DFT results

| Formula | Method | Shortest B-Mo distance (adsorbate B, surface Mo) [Å] | Shortest H-Mo distance (adsorbate H, surface Mo) [Å] | Shortest F-Mo distance (adsorbate F, surface Mo) [Å] | d_B–H of the adsorbed species [Å] | d_B–F of the adsorbed species [Å] |
|---|---|---|---|---|---|---|
| BHF_ads on molybdenum (321) | rev-vdW-DF2 | 2.24 | 1.83 | 2.41 | 1.34 | 1.44 |